First-principles data

Compound	Case	Method	Remark	Defect charge q stable over the whole Si0.5Ge0.5 bandgap [e]
regular Si-Si bond with added H and OH near the interface of SiO2 on Si0.5Ge0.5(001) strained to Si	d_int = 1.6 Å (in Si0.5Ge0.5, from interface #1)	HISS	one site in one model; shallow levels aren't counted; a lower structure may be missing; its depth differs with its charge	0.00